| formula | symmetry | case | functional | remark | result |
|---|---|---|---|---|---|
| VTaMoIr | F4̄3m | - | DFT (r2SCAN) | - | mass density 14.26 g/cc; average nearest-neighbor distance ⟨dNN⟩ 2.699 Å; cell length a 6.234 Å; ⟨dNN⟩ (V site, 8-fold coordination) 2.699 Å |
| SrAl₂ZrO₆ | P4/mmm | - | DFT (PBEsol) | - | average electron effective mass 0.59 m₀ |
| Sr₉Cd₄Bi₉ | Pbam | - | DFT (r2SCAN) | - | average volume per atom 35.2 Å3/atom |
| GdInSe₂ | R3̄m | - | DFT (PBEsol) | - | K0 41 GPa |
| Ba4Ca2SnGeTe8 | C2/m | +1.5% shear strain between [001] and [010] | DFT (r2SCAN) | doubtful: the result may have an error that comes from the set-up or the analysis | directionally averaged hole effective mass (harmonic mean) 0.869 m₀ |
| TiMoAlC | P3̄m1 | - | optB88-vdW | doubtful: it includes the strain energy of another functional's geometry | formation energy from the elements -0.52 eV per atom |
| PdSnS₂Te | C2/m | - | rev-vdW-DF2 | - | average volume per atom 26.0 Å3/atom |
| Mg3HgZn2S6 | Cm | - | DFT (PBEsol) | - | average volume per atom 21.8 Å3/atom |
| Li₂BaNb₂O₇ | I4/mmm | - | DFT (PBEsol) | - | average electron effective mass 0.41 m₀ |
| ordered CsSrP₀.₅As₀.₅ | P4mm | biaxial ε∥ = -2.25%, (001) plane | hybrid DFT (HSE06) | - | calculated bandgap energy 1.91 eV |
| InGa₂ | I4/mmm | using the InSn₂ cell parameters | LDA (VWN) | - | D(E) averaged from about 0.2 eV below to about 0.2 eV above EF 0.521 states/eV per atom; mean carrier speed at the Fermi energy 8.665 10⁵ m/s |
| Au₂AlBSe₄ | I4̄ | - | DFT (PBEsol) | - | average volume per atom 21.1 Å3/atom |
| MoS3 | Pnma | -1.2% biaxial strain in the (001) plane | r2SCAN+rVV10 | - | distance from sulfur to the furthest atom in its first coordination sphere 2.545 Å; out-of-plane strain normal to (001) 1.058 % |
| C₂₂H₂₄S₂ | P1̄ | pressurized to 1 GPa | r2SCAN+D3(BJ) | doubtful | average electron effective mass 3.07 m₀ |
| NaSrHgBi | F4̄3m | biaxial ε∥ = -3%, (001) plane | DFT (r2SCAN) | - | average electron effective mass 0.22 m₀ |
| CO₂ | Pbcn | pressurized to 3 GPa | PBEsol+D3(BJ) | - | average electron effective mass 0.77 m₀ |